| Crystal | Symmetry | System | Method | Remark | Result |
|---|---|---|---|---|---|
| hydroxylated (-111) surface of monoclinic HfO2 with terminal and bridging OH coverages of 2.3 and 2.3 nm⁻², respectively | - | reaction O-H* + Hf(NMe2)4 → O-Hf(NMe2)3* + HNMe2 (Hf(NMe2)4 = tetrakis(dimethylamido)hafnium), 1.31 nm² cell | r2SCAN+rVV10 | - | H–N separation at the saddle point for the bond that forms 1.37 Å; Hf–O separation at the saddle point for the bond that forms 2.15 Å; O–H separation at the saddle point for the bond that breaks 1.17 Å; Hf–N separation at the saddle point for the bond that breaks 2.24 Å; lower bound on the imaginary frequency along the reaction coordinate at the transition state 691 cm-1; ΔE_ZPE of the transition state with respect to the isolated reactants 0.15 eV |
| Ga1 In1 O4 Zn1 | P2/m | V(Zn)-Sn(Ga) complex, Ga and Zn ordered in rows, charge 0, spin 1/2, about C1 symmetry, nucleus: Sn with 5 O at 1.95 to 2.05 Å, part of the defect, 4.84 Å from the atom with the most spin | r2SCAN on HSE06 geometries | this charge is never the stable one; the isotropic part lacks core polarization | isotropic ¹¹⁹Sn hyperfine coupling constant A_iso 10.2 MHz; axial component b of the tin-119 hyperfine tensor (A∥ = A_iso + 2b) -0.35 MHz |
| WCl5* + H* → WCl4* + HCl* on W(110) | - | - | rev-vdW-DF2 | this method puts whole depositions too far uphill | Δ_rE for separately adsorbed species 1.51 eV |
| a-SiO2 (4.1 OH/nm²) | - | C atom (in C2H8N, which has no bond to the surface; bonded to 3 H and N; one of 2 alike) of reacted HNMe2 (turned into C2H8N (with H from the slab, with no bond to the surface)), coverage 0.69 per nm² | HSE06 ΔSCF on r2SCAN+rVV10 geometries | not checked against measurements; one small patch, and a learned potential made the glass; the surface is metastable, as it has a lower form; other products may be lower | core-level C 1s binding-energy shift (relative to C bonded to 3 H and N in gaseous HNMe2) 0.83 eV |